Calculated properties

Bi8SiF6 in P422 by DFT (r2SCAN) -> density 7.82 g/cm^3, decomposition energy (negative if stable) 66 meV atom⁻¹, E_coh 3.41 eV atom⁻¹
Tm3O4F in R-3m by hybrid DFT (HSE06) (remark: 4f levels left out) -> theoretical min. direct gap 6.04 eV